First-principles data

| crystal | space group | case | method | remark | migration barrier for diffusion along [010] (without zero-point energy) [eV] | migration barrier for diffusion along [010] (with zero-point energy from r2SCAN) [eV] |
|---|---|---|---|---|---|---|
| Ni₂Si (dinickel silicide) | Pnma | Arᵢ migration, at rest Ar takes a site of Si and pushes that atom out | r2SCAN+rVV10 on rescaled r2SCAN geometries | not checked against measurements; the whole cell distorts with the interstitial, so it may depend much on the cell's size; the small cell strains the interstitial, raising its energy; the small cell strains the saddle, raising its energy; one hop wasn't confirmed by a DFT saddle, so a barrier may be higher; a lower path may have been missed; reaching this path from the most stable site may cost more | 0.82 | 0.81 |